First-principles data

When C3Ti2W2 (Cmmm) is calculated with PBEsol, the magnetic moment is 0.00 μB per atom.